## substrate-free Hf0.5Zr0.5O2 film 6 cation layers thick, cut parallel to the (001) plane of the tetragonal P42/nmc crystal, indexed on a 3.6 × 3.6 × 5.2 Å cell, Hf and Zr in alternate planes, in-plane lattice relaxed, with areas as cut, bare
r2SCAN+rVV10 results
remark: not checked against measurements; the film left that phase as it relaxed, and what it became depends on the search
mean cation Bader charge in cation layer 1 (counted from the surface, mean of both faces): 2.61 e
mean cation Bader charge in cation layer 2 (counted from the surface, mean of both faces): 2.65 e
mean cation Bader charge in cation layer 3 (counted from the surface, mean of both faces): 2.66 e

## splitting of surface-bound SiCl3OC(CH3)(CHC(CH3)(O)) into surface-bound acac and SiCl3 fragments on the RuSi(110) slab (structure type CsCl) terminated by Ru and Si, acac: acetylacetonate
RPBE//rev-vdW-DF2 results
remark: a lower, chelated state may have been missed; DFT didn't follow the whole path; the reactant is unbound in this method, so this means little
activation barrier from the adsorbed reactant: 1.19 eV

## reaction Cu(hfac)2* → Cu(CF3C(O)CC(CF3)O)(hfac)* + H* on Al-terminated θ-CuAl2(001), hfac: hexafluoroacetylacetonate
harmonic transition-state theory on optB88-vdW//rev-vdW-DF2 results
remark: the same calculation in rev-vdW-DF2 missed its lab check on barriers; the surface itself rearranges; it probably has a faster way to split
log10 of the forward rate constant in s⁻¹ (200 °C): -7.6
log10 of the forward rate constant in s⁻¹ (300 °C): -4.0
log10 of the forward rate constant in s⁻¹ (400 °C): -1.4
log10 of the backward rate constant in s⁻¹ (300 °C, per site at unit coverages): 0.5
log10 of the reaction probability per collision from the gas (300 °C): 0.0

## surface reaction COH_ads → OH_ads + C_ads over Mo(111)
rev-vdW-DF2 results
remark: this method missed its lab check
activation barrier from the adsorbed reactant: 0.34 eV

## Ru3 cluster on Ta(110), most stable cluster geometry obtained, surface reaction not included
r2SCAN+rVV10 results
remark: this method missed its lab check
binding energy per atom against isolated adatoms (positive if bound): -0.13 eV
energy to detach one atom as an isolated adatom: -0.14 eV
energy per atom relative to the bulk metal: -0.10 eV
binding energy per atom against free atoms (positive if bound): 6.77 eV

## clean MgO(100) slab, reaction Mg(tfac)* + Htfac(g) → Mg(tfac)2* + H* (on O) (tfac = trifluoroacetylacetonate) at a top Mg atom (originally bonded to 5 O), periodic surface cell, 1.41 nm² in area
r2SCAN+rVV10 results
remark: not checked against measurements; a state may be metastable; crowded by its periodic images
reaction energy of the ligand's uptake: -1.35 eV

## Si-I, substitutional Zn atom next to a Fe interstitial, charge -1, spin 3/2, about C3v symmetry, nucleus: Zn with 4 Si at 2.29 to 2.42 Å and 1 Fe at 2.46 Å, part of the defect, 2.46 Å from the atom with the most spin
r2SCAN on HSE06 geometries results
quadrupole coupling eQVzz/h of ⁶⁷Zn: -23.1 MHz
net spin on the atom (in its Voronoi cell): 0.058 electrons

## proton dissociation step [Rh(OH)(H2O)5]^2+ <=> [Rh(OH)2(H2O)4]^+ + H^+ in water
ωB97M-V/SMD//B3LYP-D4 with no outer waters and a literature proton hydration energy results
remark: this method missed its lab check; the method's mean absolute error on like measurements is 4.1 log units
pKa at 25 °C: -0.7
standard Gibbs energy of reaction at 25 °C: -4.0 kJ/mol

## gaseous CrCl2⁻, anion of: chromium dichloride
ωB97M-V//ωB97X-D3(BJ) results
ground-state spin multiplicity: 6

## amorphous SiO2 on rutile SnO2(101), Sn atom (bonded to 6 O at 2.05 to 2.08 Å; 6.4 Å into the rutile SnO2 from the interface) in a stack
HSE06 ΔSCF results
remark: atoms' shifts narrowly missed their lab check; one small model of the interface
core-level Sn 3d binding-energy shift (relative to the mean line inside the rutile SnO2): 0.06 eV

## reaction SbCl3(PH3)(g) + e⁻ → SbCl2(PH3)(g) + Cl⁻(g)
B2GP-PLYP-D3(BJ)//ωB97X-D3(BJ) results
remark: not checked against measurements
thermochemical threshold energy at 0 K: -0.16 eV

## gaseous TeMeBr⁺, doublet, cation of: bromo(methyl)tellurium
ωB97X-D3(BJ) results
zero-point energy: 1.022 eV
lowest harmonic wavenumber: 108 cm-1
highest harmonic wavenumber: 3194 cm-1

## O segregated at the Σ7 (321)[-111] symmetric tilt grain boundary in fcc Rh, 0.81 nm² per solute atom
r²SCAN results
remark: not checked against measurements; the host has moments that may be an artifact
free-surface segregation energy from an interstitial site in bulk Rh (negative if bound) (solute left where the cleavage finds it): -3.20 eV

## Al (Fm-3m), substitutional Mo atom
r2SCAN + defect scattering theory results
residual resistivity in the dilute limit: 8.04 μΩ cm per at.%

## gaseous n-C6H14, name: hexane
ωB97M-V//ωB97X-D3(BJ) results
vertical ionization energy: 10.86 eV
adiabatic ionization energy: 9.87 eV

## gas-phase reaction PCl2(NEt2) → PCl2 + NEt2
ωB97M-V//PBE0-D3(BJ) results
remark: not checked against measurements
bond dissociation enthalpy at 298 K: 303.8 kJ/mol
Gibbs energy of reaction at 298 K and 1 bar: 248 kJ/mol
Gibbs energy of reaction at 500 K and 1 bar: 209 kJ/mol
Gibbs energy of reaction at 700 K and 1 bar: 170 kJ/mol

## decomposition of adsorbed Al(CH2CHCH2)Cl2 to adsorbed AlCl2 and adsorbed CH2CHCH2 on Al/Ni-terminated NiAl(110)
harmonic transition-state theory on r2SCAN+rVV10//rev-vdW-DF2 results
remark: the same calculation in rev-vdW-DF2 missed its lab check on barriers
log10 of the forward rate constant in s⁻¹ (200 °C): 10.1
log10 of the forward rate constant in s⁻¹ (300 °C): 10.5
log10 of the forward rate constant in s⁻¹ (400 °C): 10.8
log10 of the backward rate constant in s⁻¹ (300 °C, per site at unit coverages): 10.4
log10 of the reaction probability per collision from the gas (300 °C): 0.0

## single Ir atom on freestanding pristine monolayer 1H-WS2
RPBE on r2SCAN+rVV10 geometries results
remark: the same calculation in r2SCAN+rVV10 missed its lab check
binding energy (at its deepest site, against the free atom, positive if bound): 2.06 eV
energy relative to the free atom (at the transition state for passing through): 2.16 eV

## gas-phase reaction La(OEt)3 + H2O → La(OH)(OEt)2 + EtOH
ωB97M-V//PBE0-D3(BJ) results
remark: not checked against measurements; the saddle lies below the separated products; the reactants first form a complex; the barrier from the reactants' complex may be much higher
activation enthalpy at 298 K (one step, from separated reactants): -64.5 kJ/mol
Gibbs energy of activation at 298 K and 1 bar (one step, from separated reactants): -18 kJ/mol
Gibbs energy of activation at 500 K and 1 bar (one step, from separated reactants): 15 kJ/mol
Gibbs energy of activation at 700 K and 1 bar (one step, from separated reactants): 48 kJ/mol

## cyclo[CCCHCHCH] adsorbed on Si/Ti-terminated C54-TiSi2(131) (axes a < b < c)
rev-vdW-DF2 results
remark: this method missed its lab check
formation energy (against CH4(g) and H2(g)): 4.47 eV

## W(110) surface covered by half a monolayer of oxygen on triply coordinated sites in a (2×1) pattern, reaction aniline → C6H6N* + H* (by C-H scission, with the H going to the surface's O), lateral cell area 1.13 nm², under 10 Pa of gas
transition-state theory on optB88-vdW//r2SCAN+rVV10 results
remark: r2SCAN+rVV10 missed its lab check on sticking probabilities; with estimated vibrations
log10 of the rate constant of the reaction from the adsorbed state in s⁻¹ (250 °C): 1.4

## an isolated pair of neutral N and Xe atoms, lowest electronic state found, spin-unrestricted
scalar-relativistic r2SCAN results
net number of unpaired spins (1.1 Å apart): 1
net number of unpaired spins (1.2 Å apart): 1
net number of unpaired spins (1.3 Å apart): 1
net number of unpaired spins (1.4 Å apart): 1
net number of unpaired spins (1.5 Å apart): 1
net number of unpaired spins (1.6 Å apart): 1

## electron-induced heterolytic cleavage of gas-phase Ga(OSiH3) into the Ga cation and the SiH3O anion
PBE0-D3(BJ)//ωB97X-D3(BJ) results
remark: not checked against measurements
thermochemical threshold energy at 0 K: 7.85 eV

## elementary step Co(CH2CHCH2)(CO)3* + * → Co(CO)3* + CH2CHCH2* on Si-terminated CoSi2(111)
r2SCAN+rVV10//rev-vdW-DF2 results
remark: the same calculation in rev-vdW-DF2 missed its lab check; DFT didn't follow the whole path
energy of the transition state relative to the gas-phase reactant: 0.27 eV